amorphous InGaZnO4 (cooled at 3 K/ps), O atom (bonded to 1 In and 3 Zn; 3.40 Å from the defect) at interstitial H (charge +1; as a hydroxyl; nearest metals Ga at 2.3 Å, Ga at 2.7 Å, In at 2.8 Å, Zn at 2.9 Å and In at 3.0 Å) / r2SCAN (remark: such values missed their lab check; a learned potential made the glass; includes a lasting rearrangement of the glass) / NQCC C_Q for ¹⁷O -2.16 MHz / asymmetry parameter η of the electric field gradient tensor 0.52